Q: What does Eliashberg theory (on r2SCAN's linear response, with PBEsol's spin-orbit correction) give for La3ThSi8 (P6/mmm)?
A: The r2SCAN superconducting coherence length in the clean limit, including any spin-orbit correction is 27 nm, the λ⟨ω²⟩ (r2SCAN, with any SOC correction) is 655 meV² and the r2SCAN logarithmically averaged phonon energy ħω_log, with the spin-orbit coupling correction if any is 17.0 meV.

Q: What does Eliashberg theory (on r2SCAN's linear response, with PBEsol's spin-orbit correction) give for TiTa7 (R-3m) (spin-orbit: if heavy)?
A: The r2SCAN superconducting coherence length in the clean limit, including any spin-orbit correction is 21 nm, the spread of the SC gap Δ(k) over the FS (r2SCAN, incl. any SOC correction) is 18 % and the λ⟨ω²⟩ (r2SCAN, with any SOC correction) is 238 meV².

Task: estimate the Eliashberg theory (on r2SCAN's linear response, with PBEsol's spin-orbit correction) result for orthorhombic NbPo3 (Cmcm, No. 63) (spin-orbit: if heavy).
Answer: r2SCAN superconducting coherence length in the clean limit, including any spin-orbit correction 396 nm and twice the first moment of the Eliashberg function α²F(ω) 91 meV²

Task: estimate the Eliashberg theory (on r2SCAN's linear response, with PBEsol's spin-orbit correction) result for trigonal Ge4Te5 (P-3m1, No. 164) (spin-orbit: if heavy).
Answer: r2SCAN superconducting coherence length in the clean limit, including any spin-orbit correction 110 nm, spread of the SC gap Δ(k) over the FS (r2SCAN, incl. any SOC correction) 102 % and λ⟨ω²⟩ (r2SCAN, with any SOC correction) 75 meV²